Calculated properties

Formula & Theory & Remark & Result \\
\hline
the reaction SiH3N(CH3)2* → N(CH3)2* + SiH3* on Si/Ti-terminated C54-TiSi2(131) (axes a < b < c) & harmonic transition-state theory on rev-vdW-DF2 & this method missed its lab check on barriers & log10 of the forward rate constant in s⁻¹ (200 °C) 11.7; log10 of the forward rate constant in s⁻¹ (300 °C) 11.9; log10 of the forward rate constant in s⁻¹ (400 °C) 12.1; log10 of the backward rate constant in s⁻¹ (300 °C, per site at unit coverages) 5.6; log10 of the reaction probability per collision from the gas (300 °C) 0.0 \\
CH$_3$C(C)(CH$_3$)NH$_2$(ads) → CH$_3$C(CH$_3$)NH$_2$(ads) + C(ads) on Rh(111) & harmonic transition-state theory on rev-vdW-DF2 & this method missed its lab check on barriers; the barrier may be too low, as DFT didn't follow the whole path & log10 of the forward rate constant in s⁻¹ (200 °C) 2.8; log10 of the forward rate constant in s⁻¹ (300 °C) 4.8; log10 of the forward rate constant in s⁻¹ (400 °C) 6.3; log10 of the backward rate constant in s⁻¹ (300 °C, per site at unit coverages) 6.9 \\
splitting of surface-bound HI into adsorbed hydrogen and iodine atoms on Al-terminated Al$_3$Ti(110) & harmonic transition-state theory on rev-vdW-DF2 & this method missed its lab check on barriers; the saddle has no imaginary mode on a rigid slab & log10 of the forward rate constant in s⁻¹ (200 °C) 12.6; log10 of the forward rate constant in s⁻¹ (300 °C) 12.4; log10 of the forward rate constant in s⁻¹ (400 °C) 12.4; log10 of the backward rate constant in s⁻¹ (300 °C, per site at unit coverages) 0.9; log10 of the reaction probability per collision from the gas (300 °C) -0.1 \\
the reaction cyclo[CH(O)CHCHCHCHCH]* → C6H6* + O* on Ir(211) & harmonic transition-state theory on RPBE//rev-vdW-DF2 & - & log10 of the forward rate constant in s⁻¹ (200 °C) 1.1; log10 of the forward rate constant in s⁻¹ (300 °C) 3.2; log10 of the forward rate constant in s⁻¹ (400 °C) 4.6; log10 of the backward rate constant in s⁻¹ (300 °C, per site at unit coverages) -7.2 \\